Computed values

Ta3MoSi2C6 in P3m1, neutral tantalum monovacancy (VTa) (site 1 of 3), 48-atom supercell, referenced to the pure elements by SevenNet-0 (machine-learned potential) → formation energy 5.5 eV
Ti3Cr2C2N3 in R-3m, neutral Ti vacancy (next to 3 C and 3 N), 40-atom cell by r2SCAN meta-GGA → mean outward shift of the defect site's first shell of neighbours 0.065 Å, largest shift of a host atom 0.100 Å
(11-20)-oriented CsRbHCl surface in R3m, thickness t = 4.5 Å by GGA-PBEsol → electron affinity 0.8 eV
CsKRb2Ca4As4 in I4mm by r2SCAN+rVV10 → median energy of the optical transitions 4.213 eV
(10-10)-oriented Ni6Ge2Si surface in P-62m, thickness t = 16.7 Å by HSE06 hybrid DFT → calculated band gap 0.0 eV
Ba2Ca2PBiO in I4mm, strontium substitutional on barium (SrBa) (6-fold site), 1 out of 10 by MS-B86bl → calculated widest gap near the Fermi level 0.609 eV, calculated gap between filled and empty levels 0.609 eV
Ce6CoSn2 in P-62m by PET-OMat-S (machine-learned potential) → formation energy -0.3 eV per atom
LaAuAlGa5 in P4mm by r2SCAN-L → calculated band gap 0.0 eV